First-principles data

Hf$_2$CSn MAX phase (#194), aluminum substituting for tin (AlSn), 1/8 substitution
functional: r2SCAN
density of electronic states g(E) within roughly 0.4 eV on either side of the Fermi level: 0.328 states/eV per atom